TiSi₂ (#63), vacancy-mediated molybdenum diffusion, on the Ti site, paired with a V_Ti, axes a < c < b | r2SCAN | Bader charge of Mo (at the transition state) 0.07 e | magnetic moment of Mo (at the transition state) 0.79 μB | relaxation volume (at the transition state) 2.8 Å³ | shortest Mo-Si distance (at the transition state) 2.29 Å
indium zinc oxide (amorphous, 1 In per 3 Zn), O atom (bonded to 4 Zn; 3.39 Å from the defect) at an O vacancy (charge 0; the missing O was bonded to 4 Zn; nearest metals Zn at 1.6 Å, Zn at 1.8 Å, Zn at 1.9 Å, Zn at 2.1 Å and Zn at 3.5 Å) | LAK on r2SCAN geometries (remark: such values missed their lab check; a learned potential made the glass) | quadrupole coupling C_Q of ¹⁷O -1.05 MHz
single adatom of Co on Al(111) with one quarter of its top-layer sites taken by Mo | transition-state theory on PBEsol (remark: not checked against measurements; the adatom is metastable, as it's lower once it enters or rearranges the surface; the adatom is partly embedded, or the surface buckles under it; functionals disagree on its spin; the added element's arrangement is assumed) | rate per path of hopping in the easiest direction (25 °C) 2.9e-10 s⁻¹ | rate per path of hopping in the easiest direction (100 °C) 8.9e-06 s⁻¹ | rate per path of hopping in the easiest direction (250 °C) 1.2 s⁻¹ | rate per path of hopping in the easiest direction (400 °C) 790 s⁻¹
Ti₂CN (#141), B trapped at a vacancy of N, B with 6 NN Ti, one host atom moved: C_C → C_N | RPBE on rescaled r2SCAN geometries (remark: not checked against measurements) | binding energy of interstitial B to the vacancy (positive if they attract, without zero-point energy) 3.02 eV | binding energy of interstitial B to the vacancy (positive if they attract, with zero-point energy from r2SCAN) 3.04 eV
Si, tin–platinum complex (Sn(Si)–Pt(Si)), charge +1, spin 1/2, about Cs symmetry, nucleus: Si with 4 Si at 2.34 to 2.36 Å, 6.14 Å from the atom with the most spin, mean of 2 alike | PBEsol on HSE06 geometries | net spin on the atom (in its Voronoi cell) 0.035 electrons
indium zinc oxide (amorphous, 1 In per 2 Zn), O atom (bonded to 2 In and 2 Zn; 3.83 Å from the defect) at an O vacancy (charge +2; the missing O was bonded to 2 In and 2 Zn; nearest metals In at 2.2 Å, Zn at 2.2 Å, In at 2.3 Å, Zn at 2.8 Å and Zn at 3.4 Å) | r2SCAN (remark: such values missed their lab check; a learned potential made the glass) | quadrupole coupling C_Q of ¹⁷O 1.59 MHz | field-gradient asymmetry η 0.70
reaction Cu(P(CH3)3)(Cp)* → Cu(Cp)* + P(CH3)3* on Cu(111) | RPBE//rev-vdW-DF2 (remark: this method puts whole depositions too far uphill) | reaction energy (each species adsorbed separately) -0.58 eV
zinc-blende GaAs (F-43m), Ga on As's site next to S on As's site, charge 0, spin 1/2, about C1 symmetry, nucleus: Ga with 1 Ga at 2.43 Å and 3 As at 2.46 to 2.51 Å, 2.43 Å from the atom with the most spin | r2SCAN on HSE06 geometries (remark: sensitive to the k-mesh; the isotropic part lacks core polarization; in a test radical the isotropic part was over 25% off the all-electron value) | isotropic ⁶⁹Ga hyperfine coupling a 164 MHz | axial ⁶⁹Ga hyperfine coupling b (A∥ = a + 2b) 19.7 MHz